First-principles data

A (10-10)-oriented surface of γ-molybdenum monocarbide (P-6m2, No. 187) (Mo-terminated, with C beneath and, on the other side, C-terminated, with Mo beneath) was studied in r²SCAN, where its surface energy averaged over both terminations equals 3.52 J/m2 and its mean tensile surface stress τ (in-plane average) equals 1.3 N/m. An Al-on-Zn substitution in Sn3Zn3Cu6Se4S8 (Cm, No. 8) (site 2a at 0.18 0 0.84) was studied in DD-RSH-CAM, where its (+1/0) donor level above the valence band equals 1.21 eV and its (+1/0) donor level below the conduction band equals 0.01 eV. Within r²SCAN, a (100)-oriented surface of Ba3B6O11F2 (P2_1, No. 4) (O-terminated, with 2 Ba beneath) is found to have an O surface-atom displacement along the outward normal, referenced to the slab center of 0.07 Å. A (010)-oriented surface of Sn4CaSr3O12 (Pm, No. 6) (SrCaO2-terminated, with O beneath and, on the other side, O-terminated, with O and 2 Sn beneath) was studied in r²SCAN, where its surface energy averaged over both terminations equals 1.32 J/m2, its occupied surface-state energy relative to the VBM equals 0.22 eV, its offset of the empty surface band minimum below the bulk CBM equals 0.97 eV and its mean tensile surface stress τ (in-plane average) equals 1.7 N/m. An O self-interstitial in InY3O6 (R-3, No. 148) was studied in r2SCAN with HSE06 band edges, where its (+2/+1) double donor level above the valence band equals 0.06 eV, its (+2/+1) double donor level below the conduction band equals 5.14 eV, its (+1/0) donor level above the valence band equals 0.75 eV, its (+1/0) donor level below the conduction band equals 4.45 eV, its (0/-2) transition level above the valence band equals 2.38 eV and its (0/-2) transition level below the conduction band equals 2.82 eV. Mg on Dy's site in Sr2DyNbO6 (P21/c) was studied in r2SCAN with HSE06 band edges, where its PL FWHM (300 K, electron capture, initial charge 0) equals 0.71 eV. Within HSE, a missing O atom in Nb2O14S3 (Pna2_1, No. 33) (site 4a at 0.12 0.65 0.23) is found to have a (+2/+1) double donor level above the valence band of 2.27 eV, a (+2/+1) double donor level below the conduction band of 2.47 eV, a (+1/0) donor level above the valence band of 3.51 eV and a (+1/0) donor level below the conduction band of 1.24 eV. Within HSE, a (01-12)-oriented surface of YInB2O6 (R-3, No. 148) (terminated by a half-occupied layer of O, with a half-occupied layer of B2O2, a half-occupied layer of O and YIn beneath, from the bulk band edges) is found to have an electron affinity χ of 2.94 eV.